At the r2SCAN + harmonic transition-state theory level, interstitial nitrogen (N_i) diffusion in hexagonal Ta2AlC (P63/mmc, No. 194) ((001) in-plane, fastest direction overall, N2 gas at 1 bar, extrapolated from infinite dilution assuming no compound forms) (remark: not checked against measurements; one saddle of the network is mostly a move of host atoms, with an assumed prefactor; beyond the dilute limit, so only a formal value) shows a base-10 logarithm of the permeability in atoms per meter per second at 100 °C of 1.9, a base-10 logarithm of the permeability in atoms per meter per second at 400 °C of 9.0 and a base-10 logarithm of the permeability in atoms per meter per second at 800 °C of 12.3.
According to RPBE + harmonic transition-state theory on rescaled r2SCAN geometries and vibrations, C migration by the interstitial mechanism in TaB2 (P6/mmm) (in the fastest direction, within the (001) plane, under 1 bar each of CH4 and H2, as if the solution stayed dilute and no compound formed) (remark: not checked against measurements; the real crystal is probably full of vacancies, unlike this ideal one) has a base-10 logarithm of the permeability in atoms per meter per second at 100 °C of -67.1, a base-10 logarithm of the permeability in atoms per meter per second at 400 °C of -25.0 and a base-10 logarithm of the permeability in atoms per meter per second at 800 °C of -5.2.
At the r2SCAN+rVV10 + harmonic transition-state theory on rescaled r2SCAN geometries and vibrations level, interstitial iodine (I_i) diffusion in hexagonal TaN (P-62m, No. 189) (parallel to [001], the direction of highest diffusivity, in I2 gas at 1 bar, treated as a dilute solid solution with no compound phases, at equilibrium I replaces one N and pushes it off its site) (remark: not checked against measurements; the small cell strains the interstitial, raising its energy; the small cell strains the saddle, raising its energy; one saddle of the network is mostly a move of host atoms, with an assumed prefactor; a lower path may have been missed) shows a base-10 logarithm of the permeability in atoms per meter per second at 100 °C of -208.1, a base-10 logarithm of the permeability in atoms per meter per second at 400 °C of -107.9 and a base-10 logarithm of the permeability in atoms per meter per second at 800 °C of -61.4.
According to PBEsol + harmonic transition-state theory on rescaled r2SCAN geometries and vibrations, interstitial bromine (Br_i) diffusion in tetragonal TiAl3 (I4/mmm, No. 139) (ground state Br_Al with the Al atom pushed out, fast direction lying in (001), p(HBr) = p(H2) = 1 bar, infinite dilution, compound formation suppressed) (remark: not checked against measurements; one saddle of the network is mostly a move of host atoms, with an assumed prefactor) has a base-10 logarithm of the permeability in atoms per meter per second at 100 °C of -60.5, a base-10 logarithm of the permeability in atoms per meter per second at 400 °C of -26.2 and a base-10 logarithm of the permeability in atoms per meter per second at 800 °C of -10.1.